Calculations on BaSmAuTe<sub>3</sub> (Cmcm) with r²SCAN+rVV10 yield a mean electron mass of 0.69 m_e. Calculations on C<sub>18</sub>H<sub>16</sub>O<sub>5</sub> (P-1) with r²SCAN+rVV10 yield a mean electron mass of 28.00 m_e. With DFT (r2SCAN), we obtain for TaNiGa (F-43m) a mean electron mass of 0.47 m_e. Calculations on C<sub>19</sub>H<sub>15</sub>ClN<sub>2</sub>O (P-1) with r²SCAN+rVV10 yield a mean electron mass of 7.60 m_e. With DFT (r2SCAN), we obtain for Tl<sub>4</sub>Cd<sub>3</sub>F<sub>10</sub> (I4/mmm) a mean electron mass of 0.82 m_e. With DFT (r2SCAN), we obtain for gadolinium tantalate (Cmc2<sub>1</sub>) a mean electron mass of 1.60 m_e. With DFT (r2SCAN), we obtain for BaPbF<sub>4</sub> (P4/mmm) a mean electron mass of 0.54 m_e. With r²SCAN+rVV10, we obtain for Cs3BaCa2Cl9 (P-3m1) a mean electron mass of 0.45 m_e. With DFT (r2SCAN), we obtain for Gd<sub>3</sub>AgO<sub>6</sub> (P-1) a mean electron mass of 1.70 m_e. Calculations on Li<sub>2</sub>FeCr(PO<sub>4</sub>)<sub>2</sub> (P2<sub>1</sub>/m) with r²SCAN+U yield a mean electron mass of 8.20 m_e. Calculations on Ba<sub>3</sub>In<sub>2</sub>O<sub>5</sub>Se (P4/mmm) with DFT (r2SCAN) yield a mean electron mass of 0.23 m_e. With DFT (r2SCAN), we obtain for Cs5AgF6 (C2/m) a mean electron mass of 0.60 m_e. With DFT (r2SCAN), we obtain for In<sub>2</sub>AlCrS<sub>6</sub> (C2/c) a mean electron mass of 2.60 m_e. With r²SCAN+rVV10, we obtain for Cs<sub>2</sub>CoTiS<sub>4</sub> (Fddd) a mean electron mass of 32.00 m_e. With r²SCAN+rVV10, we obtain for C<sub>24</sub>H<sub>12</sub>Cl<sub>4</sub>O<sub>8</sub>S<sub>8</sub> (C2/m) a mean electron mass of 2.00 m_e. With r²SCAN+U, we obtain for cobalt pyrovanadate (C2/m) a mean electron mass of 3.90 m_e. Calculations on SbSe6IF6 (P2/c) with r²SCAN+rVV10 yield a mean electron mass of 1.10 m_e. With r²SCAN+rVV10, we obtain for LiTlHg<sub>2</sub>S<sub>4</sub> (I-42m) a mean electron mass of 0.15 m_e. With r²SCAN+rVV10, we obtain for AmBr2F (Cm) a mean electron mass of 17.00 m_e. With r²SCAN+rVV10, we obtain for CrSAt (Pmmn) a mean electron mass of 0.78 m_e. With r²SCAN+U, we obtain for Rb<sub>2</sub>SrMnF<sub>6</sub> (Fm-3m) a mean electron mass of 0.50 m_e. Calculations on Li<sub>5</sub>AmO<sub>5</sub> (C2/m) with DFT (r2SCAN) yield a mean electron mass of 5.30 m_e. Calculations on Ag<sub>2</sub>NpI<sub>8</sub> (C2/m) with r²SCAN+rVV10 yield a mean electron mass of 13.00 m_e. Calculations on Ag<sub>2</sub>FeCrO<sub>4</sub> (P-3m1) with r²SCAN+U yield a mean electron mass of 0.88 m_e. With DFT (r2SCAN), we obtain for Li<sub>4</sub>BeN<sub>2</sub> (R-3m) a mean electron mass of 0.62 m_e. Calculations on C<sub>6</sub>H<sub>9</sub>Cl<sub>3</sub>O<sub>3</sub> (P2<sub>1</sub>) with r²SCAN+rVV10 yield a mean electron mass of 6.00 m_e. With DFT (r2SCAN), we obtain for KGaAsH (P3m1) a mean electron mass of 0.11 m_e. With r²SCAN+U, we obtain for V<sub>4</sub>O<sub>5</sub>F<sub>7</sub> (P1) a mean electron mass of 1.70 m_e. Calculations on WO3 (P63cm) with DFT (r2SCAN) yield a mean electron mass of 0.91 m_e. In the lab, WO3 (P21/c) shows an electron mass of 0.9 m_e (298 K, approximate value). Calculations on Ba<sub>3</sub>CdU<sub>2</sub>S<sub>9</sub> (P-3m1) with r²SCAN+rVV10 yield a mean electron mass of 3.30 m_e. With r²SCAN+U, we obtain for CeTi<sub>2</sub>O<sub>5</sub> (P-1) a mean electron mass of 4.30 m_e. With DFT (r2SCAN), we obtain for K<sub>7</sub>SrY<sub>2</sub>B<sub>15</sub>O<sub>30</sub> (R32) a mean electron mass of 0.64 m_e.